First-principles data

Compound  Functional  Remark  Result
Cmcm CsCuO(010) on P63/mmc Zr2N2S(0001)  r2SCAN+rVV10 with HSE06 band edges  -  barrier height for holes going from CsCuO to Zr$_{2}$N$_{2}$S 0.77 eV; barrier height for electrons going from Zr$_{2}$N$_{2}$S to CsCuO 1.52 eV
cubic TaC (100) covered by ferroelectric orthorhombic ZrO$_{2}$ (100)  r2SCAN+rVV10  an idealized interface; this method failed its lab check  reciprocal of the relaxed-ion interface capacitance per unit area 0.1 m²/F; relaxed-ion interfacial contribution to the equivalent oxide thickness 0.0 angstrom
Ba(110) on GaN(11−20) (wurtzite structure)  r2SCAN+rVV10  -  equilibrium interface separation d$_{eq}$ 2.08 angstrom
WNi4 on CdS(0001)  r2SCAN meta-GGA  -  interfacial energy γ 0.85 J/m2